{"compound": "Li₆Ni", "space_group": "R3̄m", "method": "PET-OMat-S (machine-learned potential)", "heat of formation [eV atom⁻¹]": 0.05}
{"compound": "Al₂CrNb₃C₂", "space_group": "P3m1", "method": "r²SCAN", "heat of formation [eV atom⁻¹]": -0.45}
{"compound": "PbP₂O₆F₂", "space_group": "P3̄", "method": "r2SCAN+D3(BJ)", "heat of formation [eV atom⁻¹]": -2.17}
{"compound": "InTi₃", "space_group": "Cmcm", "method": "HSE06", "heat of formation [eV atom⁻¹]": -0.15}
{"compound": "In₅PAs₄", "space_group": "I4/mmm", "method": "r²SCAN", "heat of formation [eV atom⁻¹]": -0.14}
{"compound": "anti-Ruddlesden-Popper Sr4Sb2O", "space_group": "I4/mmm", "method": "PBEsol", "heat of formation [eV atom⁻¹]": -1.62}
{"compound": "W₃Nb₂Ta₃", "space_group": "Immm", "method": "r2SCAN+SOC", "remark": "doubtful: it includes the strain energy of another functional's geometry", "heat of formation [eV atom⁻¹]": -0.07}
{"compound": "Pt₅Fe", "space_group": "P4/mmm", "method": "PBEsol", "heat of formation [eV atom⁻¹]": -0.09}
{"compound": "MnCd₃S₃Se", "space_group": "P4/mmm", "method": "r²SCAN", "remark": "not the ground state", "heat of formation [eV atom⁻¹]": -0.74}
{"compound": "Mg₂PbSe₂Te", "space_group": "P3m1", "method": "LDA", "heat of formation [eV atom⁻¹]": -0.88}
{"compound": "Al₄Cu₂Ru", "space_group": "Cmmm", "method": "BEEF-vdW", "heat of formation [eV atom⁻¹]": -0.38}
{"compound": "MoWSn₂Te₈", "space_group": "P3m1", "method": "r²SCAN", "remark": "doubtful: it includes the strain energy of another functional's geometry", "heat of formation [eV atom⁻¹]": 0.00}
{"compound": "Pt7Co", "space_group": "I4/mmm", "method": "LDA", "remark": "not the ground state; doubtful: it includes the strain energy of another functional's geometry", "heat of formation [eV atom⁻¹]": 0.00}
{"compound": "Ir₄La₂Si₄ON", "space_group": "P4/mmm", "method": "HSE06", "remark": "doubtful: it includes the strain energy of another functional's geometry", "heat of formation [eV atom⁻¹]": -1.45}
{"compound": "CuGeF₆", "space_group": "R3̄", "method": "OFR2", "remark": "doubtful: it includes the strain energy of another functional's geometry", "heat of formation [eV atom⁻¹]": -2.05}
{"compound": "NiTiY", "space_group": "Pnma", "method": "SevenNet-l3i5 (machine-learned potential)", "remark": "doubtful: it relaxed to a cell whose proportions differ from the given one's by over 8%", "heat of formation [eV atom⁻¹]": -0.31}
{"compound": "ZnGaF5", "space_group": "Immm", "method": "r²SCAN", "heat of formation [eV atom⁻¹]": -2.71}
{"compound": "Ga₂Ni₁₂VTa", "space_group": "I4/mmm", "method": "MACE-MPA-0 (machine-learned potential)", "heat of formation [eV atom⁻¹]": -0.32}
{"compound": "Ni₂Mo₃Ru₃", "space_group": "P4mm", "method": "LDA", "heat of formation [eV atom⁻¹]": 0.05}
{"compound": "Y2S2Te", "space_group": "Immm", "method": "PET-OMat-S (machine-learned potential)", "heat of formation [eV atom⁻¹]": -1.90}
{"compound": "Ta3SiC", "space_group": "Cmcm", "method": "PET-OMAD-S (machine-learned potential)", "heat of formation [eV atom⁻¹]": -0.70}
{"compound": "W₂NbTa₃C₃", "space_group": "P3m1", "method": "PBEsol", "heat of formation [eV atom⁻¹]": -0.47}
{"compound": "CsTlHg2Sb2", "space_group": "P-3m1", "method": "PBEsol", "heat of formation [eV atom⁻¹]": -0.18}
{"compound": "LiZrPtGa", "space_group": "F-43m", "method": "PBEsol", "heat of formation [eV atom⁻¹]": -0.87}
{"compound": "Cu2Ag3Sn", "space_group": "Cmmm", "method": "HSE06", "heat of formation [eV atom⁻¹]": 0.06}
{"compound": "W₂LaSiGeC", "space_group": "P4mm", "method": "HSE06", "heat of formation [eV atom⁻¹]": -0.40}
{"compound": "IrC₄N₂H₄Br₂", "space_group": "Cmmm", "method": "r²SCAN", "remark": "doubtful: it includes the strain energy of another functional's geometry", "heat of formation [eV atom⁻¹]": -0.11}
{"compound": "Cr₃Ta₃C₂N₄", "space_group": "P3m1", "method": "PBEsol", "heat of formation [eV atom⁻¹]": -0.59}
{"compound": "Cd₂CaSSe₂", "space_group": "Imm2", "method": "TPSS", "heat of formation [eV atom⁻¹]": -1.02}
{"compound": "Cu₂Ni₃Co", "space_group": "P3̄m1", "method": "r2SCAN+rVV10", "heat of formation [eV atom⁻¹]": 0.05}
{"compound": "Cd₅STe₄", "space_group": "R3̄m", "method": "r²SCAN", "heat of formation [eV atom⁻¹]": -0.42}
{"compound": "LaVS4", "space_group": "I41/a", "method": "PBEsol", "heat of formation [eV atom⁻¹]": -1.23}